Calculations on Rh_Si in IrSi(011) (Si termination, depth 2.7 Å) (axis convention b < a < c) with BEEF-vdW on rescaled rev-vdW-DF2 geometries (remark: the same calculation in rev-vdW-DF2 missed its lab check on pure metals; a whole plane shifted sideways, so it may depend on the slab's size) yield a Rh_Si defect formation energy with chemical potentials from solid Rh and solid Si of 3.24 eV. Calculations on an In atom (bonded to 6 O; 3.13 Å from the defect) at an O vacancy holding two H (charge 0; as two H on metals; the missing O was bonded to 1 In and 2 Ga; nearest metals Ga at 2.1 Å, In at 2.1 Å, Ga at 2.4 Å, Ga at 3.2 Å and In at 3.7 Å) in amorphous indium gallium zinc oxide with an atomic ratio of In:Ga:Zn = 3:2:1 with HSE06 on r2SCAN geometries (remark: such values missed their lab check, which had only other elements; a learned potential made the glass; the sign means little, as η is near 1) yield a C_Q(¹¹⁵In) of 188 MHz. Calculations on the second intermediate in the aqueous cleavage of the Si-Si bond of Si(SiH3)F2-SiH3 (a cluster model of silicon) by HF2⁻ (6 further explicit waters, etchant at 1 mol/L, associative path; at this point: adduct) with ωB97M-V/SMD//B3LYP-D4 yield a Si–Si(leaving group) Wiberg bond index of 0.79, a q_IAO(central Si) of 1.37 e and a leaving Si atom charge (IAO) of 0.17 e. Calculations on an O atom (neighbours Zn at 1.94 Å (which has 4 O), Zn at 2.00 Å (3 O), Zn at 2.00 Å (4 O), Zn at 2.13 Å (4 O); 2.59 Å from the defect) at an O vacancy (charge 0; the missing O was bonded to 4 Zn; nearest metals Zn at 1.6 Å, Zn at 1.8 Å, Zn at 1.9 Å, Zn at 2.1 Å and Zn at 3.5 Å) in non-crystalline In-Zn oxide of metal composition In:Zn = 1:3 with LAK ΔSCF on r2SCAN geometries (remark: not checked against measurements; a learned potential made the glass) yield a XPS chemical shift ΔEb of the O 1s level relative to its mean in the defect-free film of 0.22 eV. Calculations on gaseous SiH2(NEt2) (name: (diethylamido)dihydridosilicon) with G0W0@ωB97X-D3(BJ)//ωB97X-D3(BJ) (remark: not checked against measurements) yield an ionization energy of occupied level 1, counted from the highest, degenerate levels grouped of 7.2 eV, an ionization energy of occupied level 2, counted from the highest, degenerate levels grouped of 9.0 eV, an ionization energy of occupied level 3, counted from the highest, degenerate levels grouped of 9.9 eV, an ionization energy of occupied level 4, counted from the highest, degenerate levels grouped of 11.9 eV, an ionization energy of occupied level 5, counted from the highest, degenerate levels grouped of 11.9 eV and an ionization energy of occupied level 6, counted from the highest, degenerate levels grouped of 12.2 eV. With r2SCAN meta-GGA, we obtain for Pd (space group Fm-3m, #225) (under uniaxial tension along [111], all other stress components relaxed) (remark: a lower, probably false magnetic state was set aside; past the first instability in r2SCAN) a relative change in volume ΔV/V0 under 22.5% tensile strain of 13.3 %, a relative change in volume ΔV/V0 under 25% tensile strain of 15.3 %, a relative change in volume ΔV/V0 under 27.5% tensile strain of 17.3 %, a relative change in volume ΔV/V0 under 30% tensile strain of 19.3 %, a relative change in volume ΔV/V0 under 32.5% tensile strain of 21.4 % and a relative change in volume ΔV/V0 under 35% tensile strain of 23.4 %. Calculations on Rh/Pt(100), single adatom at a close-packed step with r2SCAN+rVV10 (remark: functionals disagree on its spin) yield a closest Pt contact distance at the base of the step of 2.58 Å, a Bader charge at the foot of the step of 0.30 e and an absolute Hirshfeld spin moment at the foot of the step of 1.36 Bohr magnetons. Calculations on perovskite SrZrO3 with 1 In for Zr and 1 F for O in 8 formula units (lowest arrangement found, stress-free, space group P1) with HSE06 on r2SCAN+rVV10 geometries (remark: not checked against measurements) yield a calculated energy gap of 5.12 eV. Calculations on gaseous RhCp(NMe3) (name: (cyclopentadienyl)(trimethylamine)rhodium) with G0W0@ωB97X-D3(BJ)//ωB97X-D3(BJ) (remark: not checked against measurements) yield an ionization energy of occupied level 7, counted from the highest, degenerate levels grouped of 8.4 eV, an ionization energy of occupied level 8, counted from the highest, degenerate levels grouped of 9.1 eV, an ionization energy of occupied level 9, counted from the highest, degenerate levels grouped of 9.6 eV, an ionization energy of occupied level 10, counted from the highest, degenerate levels grouped of 10.7 eV, an ionization energy of occupied level 11, counted from the highest, degenerate levels grouped of 11.0 eV and an ionization energy of occupied level 12, counted from the highest, degenerate levels grouped of 12.3 eV. Calculations on a free-standing 1.19 nm thick (110) film of ZrSi2 (space group Cmcm) (20 atomic layers, both faces Si-terminated and cut 0.37 Å above the next Si layer, 300 K, current along [1-10]) with r2SCAN meta-GGA (remark: not checked against measurements) yield a Sharvin conductance per unit width of 3.47 G₀/nm, a conductance per unit cross-section in the ballistic limit of 0.225 ×10¹⁵ S/m², an area-normalized ballistic conductance relative to bulk of 0.996 and an electrical conductivity normalized to the bulk value for the same constant relaxation time of 0.644. With r2SCAN ΔSCF on r2SCAN+rVV10 geometries, we obtain for a Zr atom (bonded to 4 N, and to 2 O of the surface) of intact adsorbed Zr(NMe2)4 on bare m-HfO2(-111) surface (adsorption density 0.76 nm⁻²) (remark: not checked against measurements; less sure for a transition metal in a compound) a core-level Zr 3d5/2 binding-energy shift relative to Zr bonded to 4 N in gaseous Zr(NMe2)4 of 0.57 eV, an initial-state part of the Zr 3d5/2 shift (relative to Zr bonded to 4 N in gaseous Zr(NMe2)4) of 1.44 eV and a final-state (screening) part of the Zr 3d5/2 shift (relative to Zr bonded to 4 N in gaseous Zr(NMe2)4) of -0.87 eV. With harmonic transition-state theory on r2SCAN+rVV10//rev-vdW-DF2, we obtain for the dissociation of adsorbed AlH(CH3)2 into adsorbed Al(CH3)2 and H on the I-covered, Al-terminated Al3Ti(110) surface (6.4 I nm⁻²) (supercell area of 1.4 nm²) (remark: the same calculation in rev-vdW-DF2 missed its lab check on clean surfaces' barriers; the layer has a lower arrangement that the search missed; the barrier may be far too high, as the path may not begin at the reactant's lowest pose; counts from the reactant's rearranged layer; the top may be too high, as its layer is in a higher form than the reactant's; any barrier to entering the layer is left out) a log10 γ (reaction probability per gas-phase collision with the surface, no blocking by the layer, 300 °C) of 0.0. With RPBE//rev-vdW-DF2, we obtain for MoO2Br2 on Si-terminated Mo3Si(110) with 8.9 preadsorbed Si atoms per nm² (supercell area of 1.35 nm²) (remark: the same calculation in rev-vdW-DF2 missed its lab check on clean surfaces) an adsorption energy, with more negative values meaning stronger binding of -0.91 eV. Calculations on the point defect V_O in rutile GeO2 (space group P42/mnm, #136) (net spin moment: 0 μB for charge +2, 1 μB for charge +1) with DD-r2SCAN + one-dimensional multiphonon theory with HSE06 coupling (remark: one charge is never the lowest (negative U); from an extrapolated curve; near or past the s-wave limit, so it only shows fast capture; such values missed their lab check badly, and real capture can be far faster) yield a direct multiphonon-emission cross section for conduction-band electron capture at 300 K, q = +2 of 4.9e-12 cm². With r2SCAN+rVV10, we obtain for the etch step (*Ge)GeH2Cl → *GeCl + GeH2(g) (GeH2 leaving) on Ge(111), with one H on each top Ge atom (1.25 nm² cell) a length of the newly formed Ge–Cl bond in the product of 2.20 Å. With r2SCAN+rVV10, we obtain for a free-standing (001) film of 6 cation layers cut from polar orthorhombic (Pca21) ZrO2 (polar axis c, 1×2 cell, with 2 × (OH⁻ added on the positive face and H⁺ added on the negative face), doped with 1 Ca for Zr and 1 O vacancy per 53 Å² cell, dopants in the outermost cation layer at the polarization's positive face) (remark: not checked against measurements; the doped film is only metastable; sensitive to the arrangement of H; the k-mesh can miss a band edge) an ionization energy (IE) of the surface toward which the polarization points of 7.23 eV, an ionisation energy I of the surface with negative bound charge of 5.47 eV, a χ (P⁺ surface) of 3.48 eV, a χ (P⁻ surface) of 1.72 eV and a calculated energy gap (counting any surface states) of 3.75 eV.